Calculated properties

compound, symmetry, case, functional, remark, result
gaseous MoHF2, -, name: difluorohydridomolybdenum, binary-encounter-Bethe (BEB) theory on Hartree-Fock orbitals with an ωB97M-V threshold, not checked against measurements; Hartree-Fock's electronic state may differ from DFT's, "electron-impact ionization rate constant (Maxwellian EEDF, Te = 2 eV) 1.2e-16 m³/s; electron-impact ionization rate constant (Maxwellian EEDF, Te = 3 eV) 9.5e-16 m³/s; electron-impact ionization rate constant (Maxwellian EEDF, Te = 5 eV) 6.5e-15 m³/s; electron-impact ionization rate constant (Maxwellian EEDF, Te = 10 eV) 3.7e-14 m³/s"
bare (001) face of TiSi2 in the C54 structure (Strukturbericht notation), -, "reaction Ru(EtCp)(NC4H4) → C11H12NRu* + H* (by C-H scission; Ru(EtCp)(NC4H4) = (ethylcyclopentadienyl)(pyrrolyl)ruthenium), 1.57 nm² cell", optB88-vdW//r²SCAN+rVV10, r2SCAN+rVV10 missed its lab check on barriers; its electronic state is in doubt; the slab has a lower form, energy of the transition state with respect to the separated reactants -3.32 eV
"SiMeCl3 adsorbed on TiN(111), with a full layer of NH in the places of the next N", -, "coverage 1.08 per nm², intact", rev-vdW-DF2, not checked against measurements; an idealized termination, "energy of adsorption, negative when adsorption is favorable -0.40 eV"
amorphous SiO2 with 4.1 OH per nm², -, "C atom (in a molecule with no bond to the surface; bonded to H, 2 C and Hf; one of 8 alike) of intact adsorbed Hf(MeCp)2Me(OMe), coverage 0.69 per nm²", HSE06 ΔSCF on r²SCAN+rVV10 geometries, "its lab check passed, but had no case like this; one small patch, and a learned potential made the glass; the surface is metastable, as it has a lower form", C 1s XPS binding energy referred to the vacuum level of the surface before adsorption and calibrated to a single measured peak 290.08 eV
polar orthorhombic (Pca21) Hf0.5Zr0.5O2, -, "clamped to the polar phase's (111) plane at -1% biaxial strain, in its own lowest orientation, one quasi-random Hf16Zr16O64 cell", LDA, not checked against measurements, shortest edge length of the pseudo-cubic unit cell 4.980 Å; bpc (apc ≤ bpc ≤ cpc) 4.998 Å; longest pseudocubic lattice parameter 5.173 Å
lanthanum iridium germanide LaIrGe3, #107, r2SCAN structure, r²SCAN + Boltzmann transport with a constant mean free path, "this method missed its lab check; the bands' parts of the mean Hall coefficient nearly cancel, so unequal scattering could change even its sign", low-field Hall coefficient R0 for H ∥ a at T = 295 K 1.97 ×10⁻¹⁰ m³/C; low-field ordinary Hall coefficient RH at 295 K for B ∥ c 0.917 ×10⁻¹⁰ m³/C; direction-averaged ordinary low-field Hall coefficient RH at 295 K (negative for electrons) 1.62 ×10⁻¹⁰ m³/C
gas-phase abstraction Co(tmeda)Cl2 + SiH3 → Co(tmeda)Cl + SiH3Cl, -, tmeda: tetramethylethylenediamine, transition-state theory with Eckart tunneling on PW6B95-D3(BJ)//ωB97X-D3(BJ), "not checked against measurements; in ωB97M-V at 300 °C it's limited by collisions, so only an upper bound; overstated, as the saddle lies below the reactants", log10(k∞/cm³ molecule⁻¹ s⁻¹) at 100 °C -9.4; log10(k∞/cm³ molecule⁻¹ s⁻¹) at 200 °C -9.3; log10(k∞/cm³ molecule⁻¹ s⁻¹) at 300 °C -9.4; log10(k∞/cm³ molecule⁻¹ s⁻¹) at 400 °C -9.6
wurtzite-structure AlN with 12.5% anion-site occupancy by oxygen and 4.17% charge-compensating metal-site vacancies, -, "stress-free, Al46N42O6 cell", LDA, -, "longitudinal bulk acoustic wave velocity along the c axis, open circuit 10.51 km/s"
Ru(C2H5)(CO)2* fragmentation step giving Ru(CO)2* + C2H5* on an Ru(0001) slab, -, -, optB88-vdW//rev-vdW-DF2, this method puts whole depositions too far uphill, "surface reaction energy ΔE, each adsorbate in its own cell 0.16 eV"
aqueous species In(H2PO4)2(H2O)4⁺, -, "octahedral, singlet, ligand bound by 2 phosphoryl O, protonated at phosphoryl O ×4; ligand, in any protonation state: phosphate", ωB97M-V/SMD//B3LYP-D4 with no outer waters, -, highest occupied MO energy -11.155 eV; orbital energy of the possibly diffuse LUMO 0.102 eV; implicit-solvent free energy of solvation -409.1 kJ mol⁻¹; μ (center-of-mass origin) 15.46 D
missing oxygen atom in a low-density amorphous InGaZnO4 network of 5.24 g/cm³, -, 168-atom sample no. 7, HISS + transition-state theory with r²SCAN prefactors, a learned potential made the glass; not checked against measurements; corrected for the glass's own relaxation; a lower path may be missing, "log10 D (cm²/s) at 100 °C, EF at the CBM, with trapping in charge state 0 -30.5; log10 D (cm²/s) at 200 °C, EF at the CBM, with trapping in charge state 0 -24.3; log10 D (cm²/s) at 300 °C, EF at the CBM, with trapping in charge state 0 -20.2; log10 D (cm²/s) at 400 °C, EF at the CBM, with trapping in charge state 0 -17.3"
N dopant at the O site of amorphous In-Zn-O with cation ratio In:Zn = 1:1, -, "at an O site originally bonded to Zn at 1.86 Å, Zn at 1.88 Å, In at 2.07 Å, Fermi level at the conduction band minimum, against ½N2 and ½O2", HISS, "a learned potential made the glass; not checked against measurements, and a related check on crystals missed; a single hole may be bound too weakly; one site in one model", energy of formation for charge state 0 4.40 eV
the reaction Rh(acac)3(g) + 24 H2O(g) → Rh(s) + 15 CO2(g) + 69/2 H2(g), -, acac: acetylacetonate, r²SCAN+rVV10//rev-vdW-DF2, "this method missed its lab check, putting depositions too far uphill", "electronic energy change of the reaction, ΔE 16.23 eV; free energy of reaction, ΔGr, at 200 °C and a partial pressure of 1 bar for each gas -3.25 eV; free energy of reaction, ΔGr, at 300 °C and a partial pressure of 1 bar for each gas -6.00 eV; free energy of reaction, ΔGr, at 400 °C and a partial pressure of 1 bar for each gas -8.82 eV"
an isolated pair of neutral Na and Se atoms, -, "lowest electronic state found, relative to the separate atoms", scalar-relativistic MP2, not checked against measurements, interaction energy at a separation of 1.8 Å 1.549 eV; interaction energy at a separation of 2 Å -0.466 eV; interaction energy at a separation of 2.2 Å -1.681 eV
gaseous IrMeCl2, -, name: dichloro(methyl)iridium, ωB97X-D3(BJ), -, net Hirshfeld charge on the Ir atom 0.26 e; sum of Hirshfeld atomic charges over the CH3 ligand 0.01 e; net charge on each Cl atom from Hirshfeld population analysis -0.14 e; Ir Hirshfeld spin population 1.49; net Hirshfeld spin population (α − β) on Me 0.02; Hirshfeld atomic spin population of each Cl 0.25
an N vacancy near the interface of pseudomorphic Al0.25Ga0.75N on GaN(0001), -, "4.2 Å into the GaN from interface 1, the Ga face, (0001), of GaN against Al0.25Ga0.75N, at a site bonded to 4 Ga", TASK, one site in one model; a metastable level in HSE06; the same calculation in HSE06 missed its lab check, +3/+2 trap level above the GaN valence band edge 0.06 eV